Simulation summary

Within rev-vdW-DF2, the band of the umbrella of CH3 bonded to C (mixed with the wag of CH2 bonded to C and N; 2 modes per cell) at the reacting site before the step O-H* + (O)2Hf(NEtMe)2* → (O)3Hf(NEtMe)* + HNEtMe (earlier: Hf(NEtMe)4 binds at O-H and loses NEtMe as HNEtMe, then the grafted group loses NEtMe as HNEtMe to another O-H) on a-SiO2 surface at a coverage of 4.1 OH/nm² (A_cell = 1.5 nm²) (remark: not checked against measurements; one small patch, and a learned potential made the glass) is found to have an absolute IR intensity A per cell (E-field perpendicular to the surface) of 2.4 km/mol.